Hf₆AuAs₂ (P6̄2m, no. 189), (101̄0) surface, film thickness 19.3 Å / r²SCAN / work function 3.98 eV
4H hexagonal Ag, (112̄0) surface, film thickness 5.7 Å / HSE03 (remark: doubtful) / work function 3.96 eV; vs observed: Ag (Fm-3m): work function = 4.74 eV